Computed values

When BaSr₅O₆ [C2/m] is calculated with r²SCAN, the electron m* at 35° relative to the a–b plane normal is 0.50 m_0, the effective electron mass in the b direction is 0.51 m_0 and the me* at 35° from a is 0.57 m_0.
When SrAl₂As₂O₇ [R32] is calculated with r²SCAN, the in-plane (ab) electron effective mass is 0.94 m_0 and the electron effective mass along c is 17 m_0.
When Tl₃Mn₂SnBr₉ [P-3m1] is calculated with r2SCAN+U+rVV10, the in-plane (ab) electron effective mass is 0.37 m_0 and the electron effective mass along c is 0.35 m_0.
When Ga₄AlSb₅ [R3m] is calculated with r2SCAN+rVV10, the in-plane (ab) electron effective mass is 0.049 m_0 and the electron effective mass along c is 0.066 m_0.
When PtSeS [P2₁/m] is calculated with r2SCAN+rVV10, the effective electron mass in the b direction is 0.27 m_0, the me* at 4° from a is 0.28 m_0 and the electron m* at 4° relative to the a–b plane normal is 0.33 m_0.
We ran r²SCAN on Sr₄(BO₃)₂(O₂) [P-1] and found that its me* at 7° from a is 0.51 m_0, its me* (3° from [01−1]) is 0.71 m_0 and its me* (16° from [011]) is 2.0 m_0.
When C₇H₁₃N₃O₃ [P2₁] is calculated with r2SCAN+rVV10, the effective electron mass in the b direction is 1.5 m_0, the electron effective mass along a is 2.7 m_0 and the effective electron mass along c* is 27 m_0.
When RbHg₂ScF₈ [P-1] is calculated with r²SCAN, the me* (10° from [11−1]) is 0.61 m_0, the me* (13° from [1−10]) is 0.80 m_0 and the me* (23° from [111]) is 0.85 m_0.
We ran r2SCAN+rVV10 on C₂₆H₁₈I₂N₂Pd [P-1] and found that its me* (15° from [101]) is 3.0 m_0, its me* (7° from [10−1]) is 4.5 m_0 and its electron effective mass at 14° from the normal to the ac plane is 5.3 m_0.
When CuMg30ZnO32 [P4/mmm] is calculated with r²SCAN, the in-plane (ab) electron effective mass is 40 m_0.
We ran r²SCAN on K₂Am₂Ti₃O₁₀ [Fmm2] and found that its electron effective mass along a is 4.0 m_0 and its electron effective mass along c is 5.9 m_0.
We ran r2SCAN+rVV10 on LaIn₂GaBr₆ [R3] and found that its in-plane (ab) electron effective mass is 4.6 m_0 and its electron effective mass along c is 1.5 m_0.
When KPb [I41/acd] is calculated with r²SCAN, the in-plane (ab) electron effective mass is 0.33 m_0 and the electron effective mass along c is 0.40 m_0.
When Sr₅ZrTi₄O₁₅ [P4/mmm] is calculated with r²SCAN, the in-plane (ab) electron effective mass is 0.47 m_0.
When Cs₂RbRhO₂ [Pnnm] is calculated with r2SCAN+rVV10, the effective electron mass in the b direction is 8.2 m_0 and the electron effective mass along a is 44 m_0.
We ran r2SCAN+U+rVV10 on RbAg₂MnCl₆ [P-1] and found that its me* (9° from [1−10]) is 5.1 m_0 and its me* (9° from [110]) is 37 m_0.
We ran r2SCAN+rVV10 on C6H10ClNO [C2/c] and found that its me* (7° from [101]) is 3.2 m_0, its me* (22° from [10−1]) is 3.9 m_0 and its effective electron mass in the b direction is 6.3 m_0.
We ran r2SCAN+rVV10 on C₄H₁₀N₄Na₂O₇ [P-1] and found that its me* at 9° from a is 4.9 m_0 and its me* (21° from [111]) is 23 m_0.
We ran r²SCAN on hafnium disulfide [P2₁/m] and found that its me* at 4° from c is 0.19 m_0, its effective electron mass in the b direction is 1.2 m_0 and its CB effective mass me* at 4° from the a* direction is 1.2 m_0.
We ran r²SCAN on potassium trifluoromethoxide [P2₁/c] and found that its electron m* at 6° relative to the a–b plane normal is 0.58 m_0, its effective electron mass in the b direction is 0.60 m_0 and its me* at 6° from a is 0.64 m_0.
We ran r²SCAN on KNO [C2/m] and found that its effective electron mass in the b direction is 1.7 m_0, its me* at 3° from c is 3.2 m_0 and its CB effective mass me* at 3° from the a* direction is 25 m_0.
When germanium monoxide [I4/m] is calculated with r2SCAN+rVV10, the in-plane (ab) electron effective mass is 2.9 m_0 and the electron effective mass along c is 0.37 m_0.
When BaCrP₂O₇ [P-1] is calculated with r2SCAN+U, the me* at 3° from a is 15 m_0.
We ran r²SCAN on Na4PbCl6 [Cmcm] and found that its electron effective mass along a is 0.83 m_0, its electron effective mass along c is 3.9 m_0 and its effective electron mass in the b direction is 6.6 m_0.
When C₁₉H₁₂O₂S [P-1] is calculated with r2SCAN+rVV10, the CB effective mass me* at 12° from the a* direction is 4.4 m_0 and the me* (7° from [1−1−1]) is 7.2 m_0.
We ran r2SCAN+rVV10 on K₃BiSc₂Se₆ [C2/m] and found that its me* (12° from [101]) is 1.2 m_0, its effective electron mass in the b direction is 2.0 m_0 and its me* (18° from [10−1]) is 2.1 m_0.
When manganese(III) arsenate [Cc] is calculated with r2SCAN+U, the me* at 3° from a is 0.75 m_0, the electron m* at 3° relative to the a–b plane normal is 15 m_0 and the effective electron mass in the b direction is 16 m_0.
When PbBiS2F [P4/nmm] is calculated with r2SCAN+rVV10, the in-plane (ab) electron effective mass is 0.20 m_0 and the electron effective mass along c is 28 m_0.
When Bi2O(PO4) [C2/c] is calculated with r²SCAN, the me* (4° from [101]) is 0.56 m_0, the effective electron mass in the b direction is 1.9 m_0 and the [10−1]-direction electron mass is 6.2 m_0.
When FrCl₄F [C2/m] is calculated with r2SCAN+rVV10, the [101]-direction electron mass is 0.24 m_0 and the effective electron mass in the b direction is 19 m_0.
When Na₂TeI₆ [R-3] is calculated with r2SCAN+rVV10, the in-plane (ab) electron effective mass is 3.6 m_0 and the electron effective mass along c is 1.1 m_0.
We ran r²SCAN on Ba2InV3O11 [P21/c] and found that its effective electron mass in the b direction is 4.5 m_0, its me* at 2° from c is 8.2 m_0 and its CB effective mass me* at 2° from the a* direction is 42 m_0.